First-principles data

According to BEEF-vdW, the Mg(Ag) defect in Cs3Ag3P2 (R-3m) (site fraction 1/12) (remark: doubtful: it includes the strain energy of another functional's geometry) has a substitution energy E_sub of 0.6 eV.
At the vdW-DF3-opt1 level, Cl substituting for F (site 1 of 2) in a sheet of PdTaF6 (1 in 24) (remark: doubtful: it includes the strain energy of another functional's geometry) shows a substitution energy E_sub of 1.7 eV.
At the DFT-PBEsol level, the In(Si) defect in tetragonal silicon(IV) sulfide (site fraction 1/16) shows a substitution energy E_sub of 2.0 eV.
At the PET-MAD-S 1.6 (machine-learned potential) level, the Si(Sb) defect in Ba2Mg4Sn3Sb (P-4m2) (site fraction 1/4) shows a substitution energy E_sub of 1.2 eV.
According to MACE-MPA-0+D3(BJ) (machine-learned potential), the Hf(In) defect (site 2 of 4) in In4AlAs3Sb2 (P1) (site fraction 1/12) has a substitution energy E_sub of 0.8 eV.
At the PET-OMat-S (machine-learned potential) level, Ga substituting for Hg (next to 4 Te) in CdHg2STe2 (Imm2) (1 in 10) shows a substitution energy E_sub of -0.4 eV.
According to hybrid DFT (HSE06), the Sb(Sn) defect (5-fold site) in Ba2Pd4Sn3Bi (C222) (site fraction 1/9) (remark: doubtful: it includes the strain energy of another functional's geometry) has a substitution energy E_sub of -0.4 eV.
At the DFT (r2SCAN) level, the Ni(Ag) defect in L12 Pt3Ag (Pm-3m) (site fraction 1/8) shows a substitution energy E_sub of -0.1 eV.
According to hybrid DFT (HSE06), the N(As) defect in SC16 gallium(III) arsenide (site fraction 1/16) (remark: doubtful: it includes the strain energy of another functional's geometry) has a substitution energy E_sub of 1.3 eV.
At the DFT-PBEsol level, the Ag(Cu) defect in Ca3Ni4Cu4 (I-42m) (site fraction 1/12) shows a substitution energy E_sub of 0.0 eV.
At the DFT (r2SCAN) level, In substituting for Ge (site 3 of 3) in K2Cu3Ge5O14 (P-1) (1 in 5) shows a substitution energy E_sub of 1.9 eV.
At the DFT (r2SCAN) level, the Cd(Pd) defect (site 1 of 3) in Pd2Au3Cu (C2/m) (site fraction 1/12) shows a substitution energy E_sub of -0.7 eV.
At the hybrid DFT (HSE06) level, Cs substituting for K in KIBr6 (C2/m) (1 in 4) shows a substitution energy E_sub of -0.2 eV.
According to DFT (LDA), Sr substituting for Ba (site 2 of 2) in Ba2SiTe4 (P21/m) (1 in 8) has a substitution energy E_sub of 0.5 eV.
According to r2SCAN+D3(BJ), the Mn(In) defect (site 2 of 2) in diindium pentatelluride (P1) (site fraction 1/8) has a substitution energy E_sub of 0.3 eV.
According to DFT (LDA), Cd substituting for Sn (site 1 of 2) in Ni8AgCu4Sn3 (Pmmm) (1 in 6) (remark: doubtful: it includes the strain energy of another functional's geometry) has a substitution energy E_sub of 0.5 eV.